- TiZrSn<sub>2</sub>O<sub>6</sub> (P4mm): MACE-MPA-0 (machine-learned potential) (remark: doubtful: it relaxed to a cell whose proportions differ from the given one's by over 8%; without LO-TO splitting) top zone-centre optical mode 872 cm⁻¹
- Al<sub>3</sub>Sb<sub>2</sub>As (P3m1): PET-MAD-S 1.6 (machine-learned potential) (remark: without LO-TO splitting) top zone-centre optical mode 355 cm⁻¹